SrCaNI (space group R-3m), (11-20) surface, 5.8 Å film by PBEsol+D3(BJ) (remark: doubtful: it includes the strain energy of another functional's geometry) → surface energy σ 1.06 J m⁻²
AlInBSb3 (space group Cm), (010) face, 6.2 Å thick layer by PBEsol → surface energy σ 0.58 J m⁻²
ZnAs2 (space group P43212), (001) surface, 19.3 Å film by PBEsol → surface energy σ 0.43 J m⁻²
NiCuMg2Ge2 (space group Ibam), (010) face, 6.2 Å thick layer by r²SCAN → surface energy σ 0.89 J m⁻²
In5ZnLa6 (space group Cmmm), (010) face, 16.4 Å thick layer by AM05 (remark: doubtful: it includes the strain energy of another functional's geometry) → surface energy σ 0.85 J m⁻²
Ta2N (space group P-31m), (10-11) surface, 10.0 Å film by PET-MAD-S 1.6 (machine-learned potential) → surface energy σ 3.15 J m⁻²
RbICl (space group P-1), (100) face, 9.1 Å thick layer by r²SCAN → surface energy σ 0.18 J m⁻²
AuNa2RbO2 (space group Pnnm), (010) face, 10.1 Å thick layer by r2SCAN+SOC (remark: doubtful: it includes the strain energy of another functional's geometry) → surface energy σ 0.50 J m⁻²